{"compound": "a-InGaZnO4 with OH (reconstructed), OH → F at 1.7 nm⁻²", "system": "recoil ejection of F from the surface, F knocked outward at 0° to the surface normal, starting 0.55 Å below the highest atom, 1 F-In bond to the substrate, 1.16 nm² supercell at 0 K", "method": "r2SCAN molecular dynamics", "remark": "not checked against measurements; the fragment may still share charge with the slab where its flight was stopped; a learned potential made the glass", "outward kinetic energy of escaped fluorine (estimated, 5.819 eV recoil) [eV]": 0.08}